Calculated properties

According to optB88-vdW//rev-vdW-DF2, CHCHCCH(O)CH2CH2CC* → CCHCCH(O)CH2CH2CC* + H* on Ir(100) (remark: not checked against measurements) has an energy of reaction with all species adsorbed separately of 0.38 eV.

According to optB88-vdW//rev-vdW-DF2, the reaction SiCl3* → SiCl2* + Cl* on Si-terminated HfSi(210) (axes b < c < a) (remark: not checked against measurements) has an energy of reaction with all species adsorbed separately of -0.35 eV.

According to HSE06-D3(BJ)//r2SCAN+rVV10, the reaction Si2H5* → SiH(SiH3)* + H* (decomposition of an adsorbed fragment; the group's H moves to a surface Ge atom that is two bonds from its site, and its Si atom bonds to a surface Ge atom that is two bonds from its site) at the two atoms of one dimer (Ge-Si2H5 and Ge-H) on (001)-(2×1) surface of Si with a Ge surface layer one atom thick, clean away from the reaction site (slab model with a 2.36 nm² lateral cell) (remark: not checked against measurements; a state with two lone dangling bonds may have a lower, spin-polarized form; the reference surface relaxed to a lower form) has an energy of reaction of 0.25 eV.

At the rev-vdW-DF2 level, the reaction SiH3CH3* → SiH2CH3* + H* on Si-terminated PtSi(011) (axes b < a < c) precovered with 3.8 CH3 per nm² (1.58 nm² cell) (remark: not checked against measurements) shows an energy of reaction with all species adsorbed separately of -1.27 eV.

According to rev-vdW-DF2 on r2SCAN+rVV10 geometries, the reaction Si-H + CH3OH → Si-OCH3 + H2 of one molecule with one Si-H bond in a-SiC:H with 42 at.% H (modeled as Si40C44H60) (at one 1.5 Å bond picked for a low transition state and for a low product, with the attacked Si bonded to 1 H and 3 C, and the leaving H to 1 Si) (remark: the same calculation in r2SCAN+rVV10 missed its lab check on reaction energies; the glass is a bond-switching model) has a reaction energy ΔE (from the isolated molecule and bare glass, byproduct released as gas, negative if favorable) of -0.99 eV.

At the rev-vdW-DF2 level, Al(CH3)Cl2* → AlCl2* + CH3* on aluminum-terminated D0₂₃-phase ZrAl3(110) (remark: this method puts whole depositions too far uphill) shows an energy of reaction with all species adsorbed separately of 0.34 eV.

At the RPBE//rev-vdW-DF2 level, formation of cyclo[CH(SiCl)CHCHCHCH]* and Cl* from cyclo[CH(SiCl2)CHCHCHCH]* on the Ti5Si3(0001) facet with Si/Ti termination (remark: not checked against measurements; the program warned about an electronic state) shows an energy of reaction with all species adsorbed separately of -0.96 eV.

At the rev-vdW-DF2 on r2SCAN+rVV10 geometries level, the reaction P=O + HCl → P(Cl)-OH of one molecule with one P=O bond in borophosphosilicate glass (BPSG) with 3 B and 2 P atoms per 14 Si atoms (Si28B6P4O75 cell) (averaged over 3 representative bonds) (remark: the same calculation in r2SCAN+rVV10 missed its lab check on reaction energies; the glass is a bond-switching model; many such bonds gave no path; at some sites it includes a lasting rearrangement of the glass) shows a reaction energy relative to the gas-phase molecule and the pristine glass (negative = exothermic) of 0.77 eV.

According to r2SCAN+rVV10//rev-vdW-DF2, CHCCH2O* → CHCCHO* + H* on Co(0001) (remark: not checked against measurements) has an energy of reaction with all species adsorbed separately of 0.06 eV.

At the rev-vdW-DF2 level, the reaction Al(CH3)2Cl* + CuCl* → Al(CH3)2Cl2* + Cu* on Al/Cu-terminated η2-CuAl(001) (axes b < c < a) (remark: this method puts whole depositions too far uphill) shows an energy of reaction with all species adsorbed separately of 0.41 eV.

At the rev-vdW-DF2 on r2SCAN+rVV10 geometries level, the reaction Si-Si + H2 → Si-H + H-Si of one molecule with one Si-Si bond in amorphous SiOₓ with x = 1.75 (modelled as Si40O70) (lowest found in a search over such bonds) (remark: the same calculation in r2SCAN+rVV10 missed its lab check on reaction energies; the glass is a bond-switching model) shows a reaction energy relative to the gas-phase molecule and the pristine glass (negative = exothermic) of 0.00 eV.

At the rev-vdW-DF2 on r2SCAN+rVV10 geometries level, the reaction Mg-O + NH3 → Mg-NH2 + H-O of one molecule with one Mg-O bond in a-CaMgSi2O6 (at one 2.1 Å bond picked for a low transition state, with the attacked Mg bonded to 5 O, and the leaving O to 1 Si, 2 Mg and 1 Ca at angles of 94°, 96° and 163° to the bond) (remark: the same calculation in r2SCAN+rVV10 missed its lab check on reaction energies; a learned potential made the glass; other bonds change too; the search is unsure in glasses with a metal) shows a reaction energy relative to the gas-phase molecule and the pristine glass (negative = exothermic) of 0.64 eV.

According to optB88-vdW//rev-vdW-DF2, NH3(ads) → NH2(ads) + H(ads) on Ru(10-15) with 0.6 nm⁻² of preadsorbed para-cymene (1.69 nm² cell, cymene: p-cymene) (remark: not checked against measurements; the search may have missed a lower arrangement of the layer) has an energy of reaction with all species adsorbed separately of -0.71 eV.

At the rev-vdW-DF2 level, *Hf(NH2)F → *Hf(NH)F + *H on the Hf/N-terminated HfN(100) facet (remark: this method puts whole depositions too far uphill) shows an energy of reaction with all species adsorbed separately of -0.28 eV.

According to rev-vdW-DF2, the reaction Zr(cyclo[CCHCHCHCH])(CH3)2(Cp)* → Zr(CH3)2(Cp)* + cyclo[CCHCHCHCH]* on Si-terminated ZrSi2(021) (axes c < a < b) (remark: this method puts whole depositions too far uphill) has an energy of reaction with all species adsorbed separately of -0.13 eV.

At the optB88-vdW//rev-vdW-DF2 level, breakdown of CHCCHCHCO already adsorbed on platinum (111) into CHCHCCH* and CO* (remark: not checked against measurements) shows an energy of reaction with all species adsorbed separately of -0.42 eV.

At the RPBE//rev-vdW-DF2 level, the dissociation AlH(CH3)2* → Al(CH3)2* + H* on the mixed Al/Ni-terminated NiAl(110) surface precovered with 2.4 dmap per nm² (1.64 nm² cell, dmap: 1-dimethylamino-2-propoxide) (remark: this method puts whole depositions too far uphill; the layer rearranges into a higher form than its reference, and a lower one may exist; an adsorbed state may be short-lived; the layer rearranges into a lower form than its reference; the layer has a lower arrangement that the search missed) shows an energy of reaction with all species adsorbed separately of -0.74 eV.

According to HSE06-D3(BJ)//r2SCAN+rVV10 with a CCSD(T) cluster correction, the etch step (*O)2SiF2 + HCl(g) + NH3(g) → (*O)SiClF2 + *OH + NH3(g) (HCl breaking the Si-O back bond, with NH3 as the proton's relay; once the site has reacted with 1 HF) on OH-terminated SiO2(101) (α-cristobalite, single silanols, 4.9 OH nm⁻²) (simulation box with 1.63 nm² in-plane area) (remark: not checked against measurements) has a net energy change from isolated reactants to isolated products of 0.32 eV and a ΔE (separated reactants → adsorbed products) of -0.34 eV.

According to optB88-vdW//rev-vdW-DF2, MoF3* → MoF2* + F* on the Mo/Si-terminated (110) surface of tetragonal MoSi2 (remark: this method puts whole depositions too far uphill) has an energy of reaction with all species adsorbed separately of 0.11 eV.

At the r2SCAN+rVV10 level, the reaction In(CH3)2* → InCH3* + CH3* (decomposition of an adsorbed fragment; the group's CH3 moves to a surface In atom that is bonded to its site, and its In atom bonds to a surface In atom that is bonded to its site) at two bonded surface atoms (In-CH3 and P-In(CH3)2) on InP (110) surface, otherwise clean (slab model with a 1.47 nm² lateral cell) (remark: not checked against measurements; the surface rearranged as it relaxed) shows an energy of reaction of 0.04 eV.

At the rev-vdW-DF2 level, the elementary step SiH2I2* → SiH2I* + I* on the Si termination of CoSi2(111) at 9.0 nm⁻² Cl precoverage (slab area 1.12 × 10⁻¹⁴ cm² per cell) (remark: not checked against measurements; the surface itself rearranges; the layer rearranges into a higher form than its reference, and a lower one may exist; may include a further rebuilding of the surface) shows an energy of reaction with all species adsorbed separately of 1.55 eV.

At the r2SCAN+rVV10//rev-vdW-DF2 level, the reaction NH3* + Br* → NH2* + HBr* on Si-terminated Mo5Si3(110) (remark: not checked against measurements) shows an energy of reaction with all species adsorbed separately of 1.27 eV.

According to HSE06-D3(BJ)//r2SCAN+rVV10, the reaction O-H* + BCl3 → O-BCl2* + HCl (first ligand exchange) on monoclinic HfO2(-111) hydroxylated to 2.3 terminal OH/nm² and 2.3 bridging OH/nm², with 2.3 H2O/nm² (simulation box cross-sectional area: 1.31 nm2) (remark: not checked against measurements; other bonds change too) has a net energy change from isolated reactants to isolated products of -1.88 eV.

At the ωB97M-V//r2SCAN+rVV10 level, the reaction O-H* + InMe3 → O-InMe2* + CH4 (first ligand exchange) on hydroxylated monoclinic ZrO2 (-111) with terminal OH, bridging OH and H2O densities of 2.3, 2.3 and 2.3 nm⁻² respectively (slab model with a 1.33 nm² lateral cell) (remark: not checked against measurements) shows an E(separated products) − E(separated reactants) of -2.23 eV, a ΔE_rxn from the separated reactants to the adsorbed products, prior to desorption of -2.44 eV and a product desorption energy of 0.21 eV.

At the rev-vdW-DF2 level, the reaction CH2C(CH2)NC(CH2)N* → CH2C(CH2)N* + CH2CN* on Ni/Si-terminated NiSi(010) (axes b < a < c) (remark: not checked against measurements; the surface itself rearranges) shows an energy of reaction with all species adsorbed separately of -0.34 eV.

At the RPBE//rev-vdW-DF2 level, the reaction HCOOH* → HCO* + OH* on Rh(211) precovered with 1.7 (Cp) per nm² (1.78 nm² cell) (remark: not checked against measurements; the search may have missed a lower arrangement of the layer) shows an energy of reaction with all species adsorbed separately of -0.57 eV.

At the optB88-vdW//rev-vdW-DF2 level, SiH(CH3)3* → Si(CH3)3* + H* on Ni(111) (remark: not checked against measurements) shows an energy of reaction with all species adsorbed separately of -0.92 eV.

According to rev-vdW-DF2, the reaction Mo(HN(CH3)2)(N(CH3)2)2(NH2)* → Mo(N(CH3)2)2(NH2)* + HN(CH3)2* on Mo/N-terminated β-Mo2N(001) (remark: this method puts whole depositions too far uphill) has an energy of reaction with all species adsorbed separately of -0.43 eV.

At the RPBE//rev-vdW-DF2 level, the reaction HCl* + O* → OH* + Cl* on Al-terminated Ni2Al3(10-11) (remark: not checked against measurements) shows an energy of reaction with all species adsorbed separately of -1.54 eV.

At the r2SCAN+rVV10//rev-vdW-DF2 level, dissociation of adsorbed cyclo[CH2CH2CH2CH2CH2] into adsorbed cyclo[CH2CH2CH2CH2CH] and adsorbed H on the Si/Ti-terminated C54-TiSi2(131) slab (axis convention a < b < c) (remark: not checked against measurements) shows an energy of reaction with all species adsorbed separately of 0.14 eV.

At the rev-vdW-DF2 on r2SCAN+rVV10 geometries level, the reaction Ti-O + H2S → Ti-SH + H-O of one molecule with one Ti-O bond in amorphous TiO2 (at one 2.08 Å bond picked for a low transition state and for a low product, with the attacked Ti bonded to 5 O, and the leaving O to 2 Ti at an angle of 143° to the bond) (remark: the same calculation in r2SCAN+rVV10 missed its lab check on reaction energies; a learned potential made the glass; other bonds change too; the search is unsure in glasses with a metal; the attacked bond doesn't fully break; includes a lasting rearrangement of the glass) shows a reaction energy relative to the gas-phase molecule and the pristine glass (negative = exothermic) of 0.07 eV.

At the RPBE//rev-vdW-DF2 level, the H-elimination step Mo((CH3)3CN)2(N(CH3)2)2* → Mo((CH3)3CN)2(CH3NCH2)(N(CH3)2)* + H* on an Mo(110) surface carrying 14.3 Si atoms nm⁻² (slab area 1.75 × 10⁻¹⁴ cm² per cell) (remark: this method puts whole depositions too far uphill; an adsorbed state may be short-lived; the surface itself rearranges) shows an energy of reaction with all species adsorbed separately of 0.29 eV.